Calculated properties

Calculations on interstitial Ta in monoclinic HfO$_{2}$ (charge 0, spin 1/2, about C1 symmetry, nucleus: Hf with 7 O at 2.03 to 2.26 Å, 5.19 Å from the atom with the most spin) with r2SCAN on HSE06 geometries yield a net spin on the atom (in its Voronoi cell) of 0.007 electrons. With HSE06 on r2SCAN geometries, we obtain for an In atom (neighbours O at 2.10, 2.11, 2.13, 2.26, 2.31 and 2.34 Å; nearest metal Ga at 3.09 Å; 4.88 Å from the defect) at an O vacancy (charge +1; the missing O was bonded to 3 Ga; nearest metals Ga at 1.9 Å, Ga at 2.0 Å, Ga at 2.5 Å, In at 3.2 Å and Ga at 3.3 Å) in amorphous oxide of In and Ga in the atomic ratio 1:2 (remark: not checked against measurements; a learned potential made the glass; it may ionize in a larger cell; this method's Ga and In couplings were 30 to 70% too small in two measured radicals; the isotropic part lacks core polarization; this form is never the stable one in HSE06) an isotropic ¹¹⁵In hyperfine coupling of 96.0 MHz, a principal ¹¹⁵In hyperfine value (smallest in size) of 95.0 MHz, a principal ¹¹⁵In hyperfine value (middle in size) of 95.0 MHz and a principal ¹¹⁵In hyperfine value (largest in size) of 99.0 MHz. With ωB97M-V//r2SCAN+rVV10, we obtain for the reaction Hf* + 4 F* + 4 Hacac(g) → Hf vacancy + Hf(acac)4(g) + 4 HF(g) at a top Hf atom (originally bonded to 6 F) on HfF$_{4}$ (amorphous) (1.39 nm² cell) (remark: r2SCAN+rVV10 missed its lab check on which materials etch; one site of one small amorphous model) an overall reaction energy per atom removed of 2.61 eV. Calculations on H$_{2}$O$_{2}$ on clean Ir(111) (coverage 0.98 per nm², intact) with RPBE (remark: the same calculation in r2SCAN+rVV10 missed its lab check; at best metastable, as a reacted form is lower in r2SCAN+rVV10) yield an adsorption energy (negative if bound) of -0.11 eV. Calculations on the asymmetric 33.6° grain boundary (-2 -13 5)/(-3 -3 2) (Σ33) in fcc Cu with PBEsol (remark: not checked against measurements) yield a grain boundary energy of 1.14 J/m². Calculations on the hcp Ru(0001) / Pmmn Cu3Al(100) junction (listed from the bottom up, matched at 4:1 surface cells, strained by up to 2.6%, close-packed rows parallel) with r2SCAN (remark: this method missed its lab check; an idealized interface) yield a work of adhesion (between the lower Ru and the upper Cu3Al) of 3.95 J/m². With r2SCAN+rVV10, we obtain for Zr(NEtMe)4 adsorbed on bare β-Ga2O3(010) (coverage 0.49 per nm², intact) (remark: not checked against measurements; partly dissociated, with a bond stretched by over 18%; the surface is metastable, as it has a lower form; a bond of the surface opens) an adsorption energy (negative if bound) of -5.87 eV. Calculations on the reaction O-H* + Hf(NMe2)4 → O-Hf(NMe2)3* + HNMe2 (Hf(NMe2)4 = tetrakis(dimethylamido)hafnium) at a full inhibitor layer of bis(dimethylamino)dimethylsilane (bound by SiMe2(NMe2)2 + H* → SiC4H12N* + C2H7N; 2.1 per nm²), less one molecule per cell, on amorphous SiO$_{2}$ surface bearing 4.1 OH groups per nm² (1.45 nm² cell, gas at 10 Pa) with transition-state theory on rev-vdW-DF2//r2SCAN+rVV10 (remark: not checked against measurements; from a constrained structure, not a true saddle; one patch of a glass that a learned potential made; the reference layer relaxed to a lower form; the slab has a lower form; with estimated vibrations) yield a Arrhenius activation energy of the reaction from the adsorbed state (250 °C) of 0.22 eV, a log10 of the rate constant of the reaction from the adsorbed state in s⁻¹ (250 °C) of 7.7, a log10 of the reverse rate constant in s⁻¹ (250 °C) of 1.7 and a log10 of the reaction probability per collision (250 °C) of -5.9. With PBE0-D3(BJ)//ωB97X-D3(BJ), we obtain for the gas-phase ion-pair formation e⁻ + AlMeI → AlI⁺ + CH3⁻ + e⁻ (remark: not checked against measurements) a thermochemical threshold energy at 0 K of 10.33 eV. Calculations on B on P's site in zinc-blende InP (F-43m) (charge -2) with HSE06 (partly with r2SCAN force constants) + T-matrix (remark: not checked against measurements; the defect's scattering is probably a little low; a weak resonance can come from the cell's size) yield a resonant phonon-scattering frequency of 3.0 THz. With ωB97M-V//ωB97X-D3(BJ), we obtain for the reaction GaCl(AsH$_{3}$)(g) + e⁻ → Ga(AsH$_{3}$)(g) + Cl⁻(g) (remark: not checked against measurements) a thermochemical threshold energy at 0 K of 1.18 eV. With rev-vdW-DF2, we obtain for a 4-layer-thick WS$_{2}$ film with an AbA/CaC/AbA/BaB layer sequence (sites lettered from the bottom, anions in capitals) (remark: not checked against measurements) a mean electrostatic potential at layer 2's atoms minus layer 1's (from the bottom) of 68.4 mV, a mean electrostatic potential at layer 3's atoms minus layer 2's (from the bottom) of -60.8 mV and a mean electrostatic potential at layer 4's atoms minus layer 3's (from the bottom) of -8.8 mV. Calculations on a vacancy of O next to interstitial H in HfSiO4 (I41/amd) (charge -2, spin 1/2, about C1 symmetry, nucleus: O with 1 Si at 1.62 Å and 2 Hf at 2.09 to 2.27 Å, 2.27 Å from the atom with the most spin) with r2SCAN on HSE06 geometries yield a quadrupole coupling eQVzz/h of ¹⁷O of -3.05 MHz and a net spin on the atom (in its Voronoi cell) of 0.039 electrons. Calculations on the gas-phase dissociative electron attachment e⁻ + GeH3(CF3) → GeH2(CF3) + H⁻ with CCSD(T)//ωB97X-D3(BJ) (remark: not checked against measurements) yield a thermochemical threshold energy at 0 K of 2.93 eV. Calculations on the gas-phase reaction GeH2(NCMe) → GeH2 + MeCN (NCMe: acetonitrile) with PBE0-D3(BJ) yield a Ge-N distance to the leaving ligand in the reactant of 2.085 Å, a total Wiberg-Mayer bond order to the leaving ligand of 0.56, a relaxed force constant of the bond that breaks of 79 N/m, a Bader charge on the leaving ligand in the reactant of 0.01 e and an electronic dissociation energy to unrelaxed fragments of 84 kJ/mol. With PBE0-D3(BJ)//ωB97X-D3(BJ), we obtain for the gas-phase dissociative electron attachment e⁻ + SnCl3(OPh) → SnCl2(OPh) + Cl⁻ (remark: not checked against measurements) a thermochemical threshold energy at 0 K of -0.25 eV. With PBEsol ΔSCF on r2SCAN+rVV10 geometries, we obtain for a Pt atom (in C8H13Pt; bonded to 7 C, and to Si of the surface) of reacted Pt(MeCp)Me3 (split into C8H13Pt (on Si) and CH3 (on Si)) on bare (010) surface of NiSi (space group Pnma, b < a and b < c) (coverage 0.89 per nm²) (remark: not checked against measurements; the thin slab distorts; the surface is metastable, as it has a lower form; other products may be lower; less sure for a transition metal in a compound) a core-level Pt 4f7/2 binding-energy shift (relative to Pt bonded to 8 C in gaseous Pt(MeCp)Me3, after adding the adsorbate-free surface's work function) of -0.98 eV. With r2SCAN, we obtain for an O atom (bonded to 4 In; 2.70 Å from the defect) at an O vacancy holding one H (charge +1; as H on metal; the missing O was bonded to 3 In and 1 Ga; nearest metals In at 2.2 Å, In at 2.2 Å, In at 2.3 Å, Ga at 2.4 Å and In at 3.1 Å) in amorphous indium gallium zinc oxide with an atomic ratio of In:Ga:Zn = 4:1:1 (remark: not checked against measurements; a learned potential made the glass; without the cell's charged background, about 0.2 eV higher per unit of positive charge; with the core hole its sign may differ) an initial-state O 1s binding-energy shift (relative to its element's mean in the defect-free film) of 0.39 eV and an initial-state O 1s binding-energy shift (relative to the same atom without the defect) of 0.27 eV. Calculations on wurtzite Al0.75Sc0.25N with La on 16.7% of the cation sites ((0001) film at +1% biaxial strain, one quasi-random Al28Sc12La8N48 cell, uniform polarization reversal through the layered hexagonal structure) with r2SCAN (remark: not checked against measurements) yield a switching barrier of 265.5 meV per formula unit, an energy of the reversed state relative to the start, with the dopants left in place of -6.8 meV per formula unit and a spontaneous polarization (half the charge switched along c) of 98.7 μC/cm². Calculations on NF$_{2}$-adsorbed hydroxylated α-Al$_{2}$O$_{3}$ (0001) surface, 15.3 bridging OH groups/nm² (coverage 0.73 per nm², intact) with r2SCAN+rVV10 yield a shortest nonbonded distance from adsorbate N to surface O of 2.79 Å and a largest change in F-N bond length on adsorption of 0.008 Å. With transition-state theory on CCSD(T)//PBE0-D3(BJ) with Lindemann falloff, we obtain for the gas-phase reaction tmeda → CH3N(CH3)CHCH2 + HN(CH3)2 (tmeda: tetramethylethylenediamine) (remark: the same calculation in ωB97M-V missed its lab check on main-group rates) a log10 of the rate constant in s⁻¹ (300 °C, in 100 Pa of N2) of -10.1. Calculations on the gas-phase reaction AlH2F → AlH + HF with ωB97M(2)//PBE0-D3(BJ) (remark: not checked against measurements) yield a reaction enthalpy at 298 K of 296.2 kJ/mol. With PBE0-D3(BJ)//ωB97X-D3(BJ), we obtain for the gas-phase dissociative ionization e⁻ + Sn(allyl)Cl3 → Sn(allyl)Cl2 + Cl⁺ + 2 e⁻ (remark: not checked against measurements) a thermochemical threshold energy at 0 K of 16.49 eV. Calculations on one K atom on free-standing monolayer 1H-MoS2 with O in place of one S of the upper face (where it lands from below) with r2SCAN+rVV10 yield a Bader charge of K of 0.91 e and a shortest K-S distance of 3.09 Å.